RbSTl (112̄0) (P3m1), d_slab = 6.4 Å by r2SCAN → ionisation energy 3.99 eV
Ag₂CdSnTe₄ (I4̄2m) by GW (G0W0@r²SCAN) → calculated widest band gap in the vicinity of the Fermi level 0.367 eV, calculated HOMO-LUMO gap 0.367 eV
ZrFeOs2B2 (Cmmm) by HSE06 → net spin moment 0.45 μB per atom
CoFeRh₄ (Pmmm), neutral Fe antisite on the Rh site (next to 4 Fe and 8 Rh), 48-atom cell, chemical potentials of the pure elements by PBEsol (remark: doubtful: the cell isn't fully relaxed) → E_f 0.19 eV
Nb₂TaZr (P4/mmm), neutral Zr monovacancy, calculated in a cell of 32 atoms by r²SCAN+D3(BJ) → near-Fermi-level density of states (DOS, window half-width ≈ 0.4 eV) 1.260 states/eV per atom
MoNiB2 (Pnma) by MACE-MPA-0 (machine-learned potential) → cell volume per atom 9.1 Å^3/atom
CGa₂Mo₂ (P6₃/mmc), substitutional vanadium on the Mo site, x_V = 6.25% by OFR2 → near-Fermi-level density of states (DOS, window half-width ≈ 0.4 eV) 0.448 states/eV per atom
C₃HfN₃Nb₅ (P3m1) by vdW-DF3-opt1 → near-Fermi-level density of states (DOS, window half-width ≈ 0.4 eV) 0.340 states/eV per atom
Al₃CoNi₂Zr₃ (101̄0) (P6̄2m), d_slab = 5.9 Å by r²SCAN+rVV10 → near-Fermi-level density of states (DOS, window half-width ≈ 0.2 eV) 0.841 states/eV per atom
Al₅Co (112̄0) (P3̄m1), d_slab = 8.4 Å by HISS (remark: doubtful: it includes the strain energy of another functional's geometry) → specific surface energy 1.21 J m⁻²
SrIrIn2Ga2 (Pmma), neutral Ir vacancy, 24-atom cell, from the pure elements by BLYP (remark: doubtful: it includes the strain energy of another functional's geometry) → E_f 1.25 eV
IrMnSnTi (110) (F4̄3m), d_slab = 8.7 Å by r2SCAN (remark: doubtful) → specific surface energy 0.98 J m⁻²
Ga₅Ti₃ (Pmmm), neutral Ga monovacancy (site 1 of 4), calculated in a cell of 32 atoms by PBEsol+DMFT → maximum dynamically screened moment of a d shell in the paramagnetic state 0.343 μ_B, max. instantaneous d moment 1.650 μ_B
AgAlSr₂ (010) (P2₁/m), d_slab = 9.3 Å by TM → work function Φ 2.84 eV
Mo₃S₂Se₆W (Pm), substitutional Cr on the Mo site (site 2 of 3), 1 out of 6 by r²SCAN+rVV10 → lattice parameter a 5.638 Å, cell parameter along the b axis 3.259 Å, unit-cell parameter c 12.97 Å, doped-site bond distance d_avg, averaged over the 6 nearest neighbours 2.443 Å, volumetric strain based on volume per atom -0.949 %
TiIrCuAl (F-43m), (110) surface, 4.3 Å film by r2SCAN → specific surface energy 1.96 J m⁻²